## AuPtHf₂ (#65)
OFR2 results
ΔHf: -0.71 eV per atom

## ZnCu₂Hf₃ (#123)
PET-OMat-S (machine-learned potential) results
ΔHf: -0.13 eV per atom

## Ti3Ta2NbMn3Ru3 (Cmm2)
SOGGA results
ΔHf: -0.46 eV per atom

## SnHgCuAuS₄ (#82)
rSCAN results
remark: doubtful: it includes the strain energy of another functional's geometry
ΔHf: -0.30 eV per atom

## Au₂Ta (#191)
RPA@r2SCAN results
ΔHf: -0.04 eV per atom

## NaRb2TlBr6 (R-3)
SevenNet-0 (machine-learned potential) results
ΔHf: -1.35 eV per atom

## GaAu₃Sr₂ (#25)
OFR2 results
ΔHf: -0.70 eV per atom

## ZnCoRhTa (#119)
hybrid DFT (HSE06) results
ΔHf: -0.35 eV per atom

## PdEuGe₃ (#107)
N12 results
ΔHf: -0.63 eV per atom

## Sn₂MgS₂Se (#139)
PET-OMAD-S (machine-learned potential) results
ΔHf: -0.72 eV per atom

## Nb₂LuYO₈ (#5)
DFT (r2SCAN) results
ΔHf: -3.45 eV per atom

## RuSrGe₃ (#107)
OFR2 results
ΔHf: -0.42 eV per atom

## ZnHgSe₂ (#122)
MACE-MPA-0+D3(BJ) (machine-learned potential) results
ΔHf: -0.43 eV per atom

## NaCl (#136)
MS1 results
ΔHf: -1.87 eV per atom
experiment: NaCl (Fm-3m): formation enthalpy -411.4 kJ/mol (298 K)

## Zr₃HfN₄ (#47)
DFT-PBEsol results
ΔHf: -1.92 eV per atom

## Ga₂LaGe₂ (#164)
hybrid DFT (HSE06) results
ΔHf: -0.48 eV per atom